{"compound": "alpha-Al2O3", "space_group": "R-3c", "system": "interstitial Cu, charge +2, spin 1/2, about Ci symmetry, nucleus: Cu with 6 O at 1.93 to 2.06 Å and 2 Al at 2.25 Å, part of the defect and with the most spin", "method": "r²SCAN on HSE06 geometries", "net spin on the atom (in its Voronoi cell) [electrons]": 0.633}
{"compound": "α-cristobalite SiO₂(101) surface with 4.9 NH₂/nm²", "system": "band of the antisymmetric N-H stretch of hydrogen-bonded NH2 bonded to Si (one mode per cell) at the reacting site after the step N-H* + Hf(NEtMe)4 → N-Hf(NEtMe)3* + HNEtMe, 1.6 nm² cell", "method": "rev-vdW-DF2", "remark": "such values missed their lab check in r2SCAN+rVV10; one of several forms of this termination; the product may have lower forms", "harmonic wavenumber [cm-1]": 3409}
{"compound": "bare monoclinic ZrO2(-111)", "system": "N atom (in C6H18HfN3; bonded to 2 C and Hf, and to Zr of the surface; one of 2 alike) of the adsorbed product of the step Hf(NMe2)4 → Hf(NMe2)3* + NMe2*, coverage 0.75 per nm²", "method": "r²SCAN ΔSCF on r²SCAN+rVV10 geometries", "remark": "not checked against measurements; the product may have lower forms", "core-level N 1s binding-energy shift (relative to N bonded to 2 C and Hf in gaseous Hf(NMe2)4) [eV]": 0.05, "initial-state part of the N 1s shift (relative to N bonded to 2 C and Hf in gaseous Hf(NMe2)4) [eV]": 1.11, "final-state (screening) part of the N 1s shift (relative to N bonded to 2 C and Hf in gaseous Hf(NMe2)4) [eV]": -1.06}
{"compound": "bare, unpassivated (110) RuAl", "system": "surface Ru atom (bonded to 6 Al and 4 Ru, and to 3 C of the adsorbate; 0.1 Å above the adsorbate-free surface's top heavy atom) beside reacted hexafluorobutadiene (split into 3 × F (on Al and Ru) and C4F3 (on Al and Ru)), coverage 1.00 per nm²", "method": "r²SCAN on r²SCAN+rVV10 geometries", "remark": "other products may be lower", "Bader charge of Ru (ground state) [e]": -1.10, "Bader charge of Ru (with the core hole, counting its charge) [e]": -1.10}
{"compound": "zinc blende GaN with Zn on 4.17% of the cation sites and Nb on 2.08% of the cation sites", "system": "stress-free, one quasi-random Ga45Zn2NbN48 cell", "method": "r²SCAN+rVV10", "mean Bader charge of Ga [e]": 1.65, "mean Bader charge of Nb [e]": 2.37, "mean Bader charge of Zn [e]": 1.11, "mean Bader charge of N [e]": -1.64}
{"compound": "calcium-doped HfO₂ in the polar Pca2_1 phase, Ca on 3.12% of cation sites with compensating V_O on 1.56% of O sites", "system": "clamped to the polar phase's (001) plane at +3% biaxial strain, in its own lowest orientation, one quasi-random Hf31CaO63 cell", "method": "HSE06 on r²SCAN+rVV10 geometries", "remark": "not checked against measurements", "highest filled level relative to the polar Pca21 film's (aligned at the anions) [eV]": -0.09, "lowest empty level relative to the polar Pca21 film's (aligned at the anions) [eV]": 0.06}
{"compound": "W(110)/a-HfO₂/W(110) stack with 6.2 extra O atoms per nm²", "system": "W atom (bonded to 1 O at 2.10 Å and 9 W at 2.57 to 3.15 Å; in the electrode's outer plane) in a stack", "method": "r²SCAN ΔSCF", "remark": "atoms' shifts narrowly missed their lab check; one small model of the interface; the stack has a lower, rebuilt form", "core-level W 4f7/2 binding energy (from the Fermi level, calibrated to one measured line) [eV]": 30.80, "core-level W 4f binding-energy shift (relative to the mean line inside the electrode) [eV]": -0.28}
{"compound": "amorphous-phase InGaZnO₄", "system": "In atom (bonded to 5 O; 3.60 Å from the defect) at an O vacancy holding two H (charge +2; as one H on metal and a hydroxyl; the missing O was bonded to 1 In and 2 Ga; nearest metals Ga at 1.9 Å, Ga at 2.1 Å, In at 2.3 Å, Zn at 2.9 Å and Zn at 3.1 Å)", "method": "HSE06 on r²SCAN geometries", "remark": "such values missed their lab check, which had only other elements; a learned potential made the glass; includes a lasting rearrangement of the glass", "quadrupole coupling C_Q of ¹¹⁵In [MHz]": -117}
{"compound": "gaseous FeBr2(CO)4", "system": "name: dibromotetracarbonyliron", "method": "ωB97M-V without VV10//ωB97X-D3(BJ)", "dipole moment [D]": 0.00}
{"compound": "two-atom system of uncharged Ca and Kr in free space", "system": "lowest electronic state found, spin-unrestricted", "method": "scalar-relativistic Hartree-Fock", "remark": "unlike r2SCAN's", "net number of unpaired spins (0.4 Å apart)": 2, "net number of unpaired spins (0.9 Å apart)": 4}
{"compound": "amorphous In-Ga-Zn oxide (In:Ga:Zn = 5:1:6)", "system": "O atom (bonded to 2 In and 2 Zn; to 2 In and 1 Zn without the defect; 3.32 Å from the defect) at an O vacancy (charge +2; the missing O was bonded to 1 In and 3 Zn; nearest metals Zn at 1.8 Å, Zn at 2.4 Å, Zn at 2.5 Å, Zn at 2.9 Å and In at 3.2 Å)", "method": "r²SCAN", "remark": "not checked against measurements; a learned potential made the glass; without the cell's charged background, about 0.2 eV higher per unit of positive charge; with the core hole its sign may differ", "initial-state O 1s binding-energy shift (relative to its element's mean in the defect-free film) [eV]": -0.28, "initial-state O 1s binding-energy shift (relative to the same atom without the defect) [eV]": 0.42}
{"compound": "reaction 2 Ni(tmeda)Cl2(g) + 8 SiHCl3(g) → Ni2Si(s) + 2 tmeda(g) + 7 SiCl4(g) + 4 H2(g)", "system": "tmeda: tetramethylethylenediamine", "method": "rev-vdW-DF2", "remark": "this method missed its lab check, putting depositions too far uphill", "electronic reaction energy [eV]": -3.27, "reaction free energy with each gas at 1 bar (200 °C) [eV]": -5.05, "reaction free energy with each gas at 1 bar (300 °C) [eV]": -5.35, "reaction free energy with each gas at 1 bar (400 °C) [eV]": -5.65}
{"compound": "I on S's site in free-standing monolayer 1T-HfS2", "method": "r²SCAN+rVV10 + SOC", "remark": "a shallow level, mostly set by the cell's size; depends on the cell's size; such values missed their lab check", "transition level above valence band (+1/0) [eV]": 1.32, "transition level below conduction band (+1/0) [eV]": 0.24, "transition level relative to the vacuum level (+1/0) [eV]": -5.32}
{"compound": "wurtzite BeO", "space_group": "P63mc", "system": "Mo on Be's site", "method": "DD-RSH-CAM", "zero phonon line (electron capture at charge +2) [eV]": 6.47, "relaxation energy (electron capture at charge +2) [eV]": 1.51, "mean phonon energy (electron capture at charge +2) [meV]": 109, "lower bound on the Huang Rhys factor (electron capture at charge +2)": 13.8, "classical barrier to nonradiative capture (electron capture at charge +2) [eV]": 4.07, "emission peak if radiative (electron capture at charge +2) [eV]": 4.96}
{"compound": "O diffusion along the Σ11 (113)[1-10] symmetric tilt grain boundary in fcc Cu", "method": "PBEsol", "remark": "the same calculation in r2SCAN missed its lab check", "segregation energy from its most stable site in bulk Cu (negative if bound) [eV]": -0.73}
{"compound": "TiSi", "space_group": "Pnma", "system": "B diffusing interstitially, in the fastest direction, along [010], under 1 bar each of B2H6 and H2, as if the solution stayed dilute and no compound formed", "method": "RPBE + harmonic transition-state theory on rescaled r²SCAN geometries and vibrations", "remark": "not checked against measurements; beyond the dilute limit, so only a formal value", "log10 of the permeability in atoms/(m s) (800 °C)": 13.4}
{"compound": "4H-SiC", "space_group": "P6₃mc", "system": "Ca at the Si position, on the quasi-cubic site of Si, net spin 1 μB at charge +1 and 2 μB at charge 0", "method": "DD-r²SCAN", "remark": "the spin is unsure; may be a broken-symmetry spin state; from an extrapolated curve; such barriers missed their lab check, and real ones can be far lower", "classical capture barrier from the configuration-coordinate curves (hole capture at charge 0) [eV]": 0.08}
{"compound": "amorphous In-Ga-Zn-O (In:Ga:Zn = 1:3:6)", "system": "O atom (bonded to 1 In, 1 Ga and 1 Zn; 3.95 Å from the defect) at an O vacancy (charge 0; the missing O was bonded to 1 Ga and 2 Zn; nearest metals Zn at 1.6 Å, Ga at 1.6 Å, Zn at 2.2 Å, Zn at 2.6 Å and Ga at 3.3 Å)", "method": "HSE06 on r²SCAN geometries", "remark": "such values missed their lab check; a learned potential made the glass", "quadrupole coupling C_Q of ¹⁷O [MHz]": 5.49}
{"compound": "elementary step MoO₂(CH₃)Br* + H* → MoO₂Br* + CH₄* on Mo(111)", "method": "rev-vdW-DF2", "remark": "this method puts whole depositions too far uphill", "reaction energy (each species adsorbed separately) [eV]": 0.04}
{"compound": "reaction Ru(EtCp)(dmpd)* → Ru(CH3C(CH)CHC(CH2)CH3)(EtCp)* + H* on Ru(0001)", "system": "dmpd: 2,4-dimethylpentadienyl", "method": "optB88-vdW//rev-vdW-DF2", "remark": "this method puts whole depositions too far uphill; an adsorbed state has a lower form, perhaps behind a barrier", "reaction energy (each species adsorbed separately) [eV]": -2.75}
{"compound": "beta-Si₃N₄", "system": "Sb at the Si position, charge -1, Sb relaxed off the site, like an interstitial beside a vacancy, no free-carrier scattering, averaged over directions", "method": "r²SCAN + T-matrix and Boltzmann transport", "remark": "this method missed its lab check on dopants that give free carriers; the defect's scattering is probably a little low; this method makes the pure crystal's conductivity far too high; a defect's relative effect may be much too large", "threshold defect concentration (lowering the lattice thermal conductivity at 300 K by 10%) [cm⁻³]": 2.4e+18, "threshold defect concentration (lowering the lattice thermal conductivity at 300 K by 50%) [cm⁻³]": 3.4e+19}
{"compound": "bare, unpassivated (100) MgO", "system": "N atom (bonded to 2 C and Ti, and to Mg of the surface; N-C 1.46 Å, N-Ti 1.96 Å, N-surface Mg 2.36 Å) of intact adsorbed Ti(NMe2)4, coverage 0.71 per nm²", "method": "PBEsol ΔSCF on r²SCAN+rVV10 geometries", "remark": "not checked against measurements", "core-level N 1s binding-energy shift (relative to N bonded to 2 C and Ti in gaseous Ti(NMe2)4) [eV]": -0.05}
{"compound": "dissociative electron attachment to gas-phase HfH₃Cl yielding HfH₃⁻ + Cl", "method": "B2GP-PLYP-D3(BJ)//ωB97X-D3(BJ)", "remark": "not checked against measurements; a ground state's spin is unsure", "thermochemical threshold energy at 0 K [eV]": 5.14}
{"compound": "Nb adatom on free-standing graphene with a H-passivated six-atom pore (one ring missing), one H on each of the 6 rim atoms", "method": "RPBE on r²SCAN+rVV10 geometries", "remark": "not checked against measurements; the highest hop lies on one face, not in the crossing; assumes that the spin changes freely", "barrier to pass through the sheet from where it lands [eV]": 1.04}